HISS gives ZrTa₂SiC₂ [P6₃mc] a density of states within about 0.4 eV of the Fermi energy of 0.282 states/eV per atom.

GGA-PBEsol gives HfMoZrCN₂ [Cmcm] (under 4 GPa pressure) a density of states within about 0.4 eV of the Fermi energy of 0.519 states/eV per atom.

vdW-DF3-opt2 predicts that Cu3Au-type Pt₃Sn has a density of states within about 0.4 eV of the Fermi energy of 0.340 states/eV per atom.

vdW-DF3-opt1 gives ZrSeTe [P3m1] a density of states within about 0.4 eV of the Fermi energy of 0.296 states/eV per atom.

GGA-PBEsol gives Zr₈As₃P [I4mm] a density of states within about 0.4 eV of the Fermi energy of 0.593 states/eV per atom, a Hill-averaged shear modulus GH of 57.42 GPa, an isotropic Young's modulus in the Voigt–Reuss–Hill (VRH) scheme of 151.2 GPa, a frequency of the highest optical mode at Γ in the computed cell of 313.1 cm^-1, a ΔH_mix relative to Zr₂As (P4/nmm) and Zr₂P (P4/nmm) of 3.742 meV atom⁻¹ and a Hill-averaged Poisson ratio of 0.317.

WC predicts that Sr₃Ca₃Co₂CuAl₃ [Cm] has a density of states within about 0.4 eV of the Fermi energy of 0.857 states/eV per atom.

GGA-PBEsol gives the Ti-Nb-Mo compound Ti₂NbMo₃ [Pm] a density of states within about 0.4 eV of the Fermi energy of 0.920 states/eV per atom.

r²SCAN predicts that the calcium yttrium scandium sulfide Ca₄YScS₆ [C2/m] (in the Ca₄YScSe₆ lattice) has a density of states within about 0.4 eV of the Fermi energy of 0.424 states/eV per atom.